Crystal, Symmetry, Method, Result
Tb₃FeAlS₇, P6₃, DFT-r2SCAN, average Bader volume of Tb 16.1 Å3; average Bader volume of Fe 10.6 Å3; average Bader volume of Al 4.9 Å3; average Bader volume of S 26.2 Å3
C₄H₅BK₂O₇, P2₁2₁2₁, r2SCAN+rVV10, average Bader volume of K 19.9 Å3; average Bader volume of H 3.1 Å3; average Bader volume of B 1.6 Å3; average Bader volume of C 8.3 Å3; average Bader volume of O 17.2 Å3
Tb₄Si₃S₁₂, P2₁/c, DFT-r2SCAN, average Bader volume of Tb 16.5 Å3; average Bader volume of Si 5.3 Å3; average Bader volume of S 29.6 Å3
Na₂LiBiCl₆, R3, r2SCAN+rVV10, average Bader volume of Na 9.2 Å3; average Bader volume of Li 3.9 Å3; average Bader volume of Bi 20.3 Å3; average Bader volume of Cl 33.5 Å3
CuAu₄Al, Cmmm, DFT-r2SCAN, average Bader volume of Cu 11.8 Å3; average Bader volume of Au 21.3 Å3; average Bader volume of Al 6.0 Å3
La3IrAu2, C2/m, DFT-r2SCAN, average Bader volume of La 22.9 Å3; average Bader volume of Ir 33.0 Å3; average Bader volume of Au 34.9 Å3
ordered Sr₀.₅Ca₀.₅F₂, P4/mmm, DFT-r2SCAN, average Bader volume of Sr 15.9 Å3; average Bader volume of Ca 11.7 Å3; average Bader volume of F 15.2 Å3
C₁₀H₆F₃LiN₆, P1̄, r2SCAN+rVV10, average Bader volume of Li 3.2 Å3; average Bader volume of C 8.8 Å3; average Bader volume of N 20.4 Å3; average Bader volume of H 6.3 Å3; average Bader volume of F 15.3 Å3
C₂₃H₂₈NO₃P, P1, r2SCAN+rVV10, average Bader volume of C 10.5 Å3; average Bader volume of H 6.7 Å3; average Bader volume of P 3.1 Å3; average Bader volume of O 15.8 Å3; average Bader volume of N 11.7 Å3
Pd₃CuAu₁₂, P4/mmm, DFT-r2SCAN, average Bader volume of Pd 15.3 Å3; average Bader volume of Cu 11.4 Å3; average Bader volume of Au 17.4 Å3
Ca₃TeS₂, Immm, r2SCAN+rVV10, average Bader volume of Ca 13.8 Å3; average Bader volume of Te 44.2 Å3; average Bader volume of S 34.8 Å3
AgInTe2, I-42d, r2SCAN+rVV10, average Bader volume of Ag 25.5 Å3; average Bader volume of In 24.8 Å3; average Bader volume of Te 41.8 Å3
MgZrNiZn, F4̄3m, DFT-r2SCAN, average Bader volume of Mg 5.6 Å3; average Bader volume of Zr 15.6 Å3; average Bader volume of Ni 22.2 Å3; average Bader volume of Zn 20.8 Å3
TiTaCrMn, F4̄3m, DFT-r2SCAN, average Bader volume of Ti 10.0 Å3; average Bader volume of Ta 17.0 Å3; average Bader volume of Cr 14.3 Å3; average Bader volume of Mn 15.7 Å3
TiIrGe, Ima2, DFT-r2SCAN, average Bader volume of Ti 10.0 Å3; average Bader volume of Ir 19.8 Å3; average Bader volume of Ge 15.5 Å3
Sr₂MnNi₃Ge₄, P4̄m2, DFT-r2SCAN, average Bader volume of Sr 17.4 Å3; average Bader volume of Mn 14.2 Å3; average Bader volume of Ni 15.9 Å3; average Bader volume of Ge 20.6 Å3
Ca₃PdSi₃, C2/m, DFT-r2SCAN, average Bader volume of Ca 14.3 Å3; average Bader volume of Pd 24.2 Å3; average Bader volume of Si 28.1 Å3
WNi₂Ru, P4/mmm, DFT-r2SCAN, average Bader volume of W 13.5 Å3; average Bader volume of Ni 10.9 Å3; average Bader volume of Ru 14.6 Å3
Ba₂AuSnSe₅, Cmc2₁, r2SCAN+rVV10, average Bader volume of Ba 26.4 Å3; average Bader volume of Au 27.3 Å3; average Bader volume of Sn 17.7 Å3; average Bader volume of Se 31.6 Å3
Fe₂Rh₄Pt₃, P1̄, DFT-r2SCAN, average Bader volume of Fe 9.9 Å3; average Bader volume of Rh 14.3 Å3; average Bader volume of Pt 16.5 Å3
AgTiF₅, C2/c, DFT-r2SCAN, average Bader volume of Ag 20.2 Å3; average Bader volume of Ti 6.6 Å3; average Bader volume of F 15.5 Å3
Ti3NbB4, Amm2, DFT-r2SCAN, average Bader volume of Ti 9.6 Å3; average Bader volume of Nb 14.1 Å3; average Bader volume of B 10.9 Å3
SrYGa₃, Cmcm, DFT-r2SCAN, average Bader volume of Sr 19.8 Å3; average Bader volume of Y 18.9 Å3; average Bader volume of Ga 28.3 Å3
Pd₈InSb₂, C2/m, DFT-r2SCAN, average Bader volume of Pd 16.7 Å3; average Bader volume of In 15.4 Å3; average Bader volume of Sb 17.5 Å3